{"formula": "nickeline (NiAs)", "case": "+1% biaxial strain in the (10-10) plane", "xc": "PBEsol", "DOS within ~0.2 eV of EF [states/eV per atom]": 0.560, "avg. Fermi velocity vF [10⁵ m/s]": 5.484, "E_strained − E_unstrained [meV/atom]": 1.527, "average of the two in-plane principal stresses (tension taken as positive) [GPa]": 1.729}
{"formula": "rhombohedral Sn2PbSi", "sg": "R3m, rhombohedral", "case": "+2% uniaxial strain along [0001], other dimensions held", "xc": "PBEsol", "DOS within ~0.2 eV of EF [states/eV per atom]": 0.137, "E_strained − E_unstrained [meV/atom]": 3.193, "uniaxial stress (tension positive) [GPa]": 1.585}
{"formula": "orthorhombic ScNbMo2Fe2", "sg": "Imm2, orthorhombic", "case": "+0.5% uniaxial strain along [010]", "xc": "PW91", "DOS within ~0.2 eV of EF [states/eV per atom]": 1.074, "E_strained − E_unstrained [meV/atom]": 0.241, "uniaxial stress (tension positive) [GPa]": 1.122}
{"formula": "AgCuAl", "sg": "Imm2", "case": "at 3 GPa", "xc": "vdW-DF", "DOS within ~0.2 eV of EF [states/eV per atom]": 0.232, "avg. Fermi velocity vF [10⁵ m/s]": 11.01}
{"formula": "hexagonal WAs", "sg": "P6_3mc, hexagonal", "xc": "r2SCAN", "DOS within ~0.2 eV of EF [states/eV per atom]": 0.887, "avg. Fermi velocity vF [10⁵ m/s]": 3.712}
{"formula": "cubic NiCu", "sg": "Pm-3m, cubic", "case": "at 12 GPa", "xc": "r2SCAN", "remark": "doubtful", "DOS within ~0.2 eV of EF [states/eV per atom]": 1.122, "degree of spin polarisation around EF [%]": -71.87}
{"formula": "cubic NbRu2Mn", "sg": "Fm-3m, cubic", "xc": "LDA", "DOS within ~0.2 eV of EF [states/eV per atom]": 0.790, "avg. Fermi velocity vF [10⁵ m/s]": 3.348, "degree of spin polarisation around EF [%]": 62.60, "highest spin moment of any atom [Bohr magnetons]": 3.299}
{"formula": "cubic Laves phase LaPt2", "xc": "PBE", "DOS within ~0.2 eV of EF [states/eV per atom]": 0.390}
{"formula": "monoclinic AuIn2Sn2", "sg": "C2/c, monoclinic", "case": "+2.4% uniaxial strain along [001]", "xc": "PBE", "DOS within ~0.2 eV of EF [states/eV per atom]": 0.479, "uniaxial stress (tension positive) [GPa]": 0.923}
{"formula": "hexagonal SbVO4", "sg": "P-6m2, hexagonal", "xc": "PBE+D3(BJ)", "DOS within ~0.2 eV of EF [states/eV per atom]": 0.487, "degree of spin polarisation around EF [%]": -29.68, "highest spin moment of any atom [Bohr magnetons]": 0.525}
{"formula": "hexagonal TiMoN2", "sg": "P-6m2, hexagonal", "case": "+2.4% uniaxial strain along [1-100]", "xc": "revPBE", "DOS within ~0.2 eV of EF [states/eV per atom]": 0.618, "avg. Fermi velocity vF [10⁵ m/s]": 2.621}
{"formula": "Ta2Nb3C5", "sg": "R-3m", "case": "on the lattice of Ta2Nb3N5", "xc": "r2SCAN", "DOS within ~0.2 eV of EF [states/eV per atom]": 0.340}
{"formula": "monoclinic Ta2Nb2Mo2C3", "sg": "C2/m, monoclinic", "case": "+3% biaxial strain in the (001) plane", "xc": "PBE", "DOS within ~0.2 eV of EF [states/eV per atom]": 0.414}
{"formula": "hexagonal RhCu", "sg": "P-6m2, hexagonal", "xc": "PBE", "remark": "doubtful", "DOS within ~0.2 eV of EF [states/eV per atom]": 1.276, "degree of spin polarisation around EF [%]": -30.05, "highest spin moment of any atom [Bohr magnetons]": 0.448}
{"formula": "cubic La2CuTiSe6", "sg": "Fm-3m, cubic", "xc": "RPBE", "DOS within ~0.2 eV of EF [states/eV per atom]": 0.341}
{"formula": "ZnGeNAs", "sg": "P3m1", "case": "at 5 GPa", "xc": "SCAN", "DOS within ~0.2 eV of EF [states/eV per atom]": 0.486}
{"formula": "cubic Ti3NbC4", "sg": "P-43m, cubic", "case": "+2% uniaxial strain along [110], other dimensions held", "xc": "PBE", "DOS within ~0.2 eV of EF [states/eV per atom]": 0.408}
{"formula": "HfZrN2", "sg": "P-6m2", "case": "+0.75% biaxial strain in the (10-10) plane", "xc": "LDA", "DOS within ~0.2 eV of EF [states/eV per atom]": 0.267}
{"formula": "orthorhombic MoCo2B4", "sg": "Immm, orthorhombic", "case": "-3% uniaxial strain along [001], other dimensions held", "xc": "LDA", "DOS within ~0.2 eV of EF [states/eV per atom]": 0.261, "E_strained − E_unstrained [meV/atom]": 16.05, "uniaxial stress (tension positive) [GPa]": -22.67}
{"formula": "trigonal Ge2SbAuTe5", "sg": "P3m1, trigonal", "xc": "PBEsol", "DOS within ~0.2 eV of EF [states/eV per atom]": 0.580}
{"formula": "hexagonal Nb2CS", "sg": "P6_3/mmc, hexagonal", "case": "on the lattice of Zr2CS", "xc": "LAK", "remark": "doubtful", "DOS within ~0.2 eV of EF [states/eV per atom]": 0.514}
{"formula": "monoclinic ScTaMo2", "sg": "P2/m, monoclinic", "case": "-2% biaxial strain in the (001) plane", "xc": "LDA", "DOS within ~0.2 eV of EF [states/eV per atom]": 0.916, "avg. Fermi velocity vF [10⁵ m/s]": 4.279}
{"formula": "TiSe2", "case": "free-standing 2D crystal", "xc": "r2SCAN", "DOS within ~0.2 eV of EF [states/eV per atom]": 0.249}
{"formula": "WSiC2", "sg": "P63mc", "case": "+3% biaxial strain in the (0001) plane, other dimensions held", "xc": "PBE", "DOS within ~0.2 eV of EF [states/eV per atom]": 0.483, "E_strained − E_unstrained [meV/atom]": 31.89, "average of the two in-plane principal stresses (tension taken as positive) [GPa]": 13.61}
{"formula": "tetragonal ReNi4", "sg": "I4/m, tetragonal", "xc": "LDA", "remark": "doubtful", "DOS within ~0.2 eV of EF [states/eV per atom]": 0.592}
{"formula": "tetragonal VO2F", "sg": "P4/mmm, tetragonal", "xc": "PBEsol", "DOS within ~0.2 eV of EF [states/eV per atom]": 0.297, "avg. Fermi velocity vF [10⁵ m/s]": 3.038}
{"formula": "trigonal GaCBr", "sg": "P-3m1, trigonal", "case": "on the lattice of GaCI", "xc": "LDA", "DOS within ~0.2 eV of EF [states/eV per atom]": 0.142}
{"formula": "CrS2", "sg": "P-3m1", "xc": "rev-vdW-DF2", "DOS within ~0.2 eV of EF [states/eV per atom]": 0.663, "avg. Fermi velocity vF [10⁵ m/s]": 2.689, "degree of spin polarisation around EF [%]": 85.72, "highest spin moment of any atom [Bohr magnetons]": 2.298}
{"formula": "tetragonal LaNiBN", "sg": "P4/nmm, tetragonal", "case": "+2.4% biaxial strain in the (110) plane", "xc": "PBE", "DOS within ~0.2 eV of EF [states/eV per atom]": 0.452}
{"formula": "orthorhombic AlB3As4", "sg": "Pmm2, orthorhombic", "xc": "PBE+D3(BJ)", "DOS within ~0.2 eV of EF [states/eV per atom]": 0.057}
{"formula": "rock-salt HfC", "xc": "PBEsol", "DOS within ~0.2 eV of EF [states/eV per atom]": 0.145}
{"formula": "tetragonal Ti2RuCu", "sg": "P4/mmm, tetragonal", "xc": "optB86b-vdW", "DOS within ~0.2 eV of EF [states/eV per atom]": 0.970, "avg. Fermi velocity vF [10⁵ m/s]": 2.611}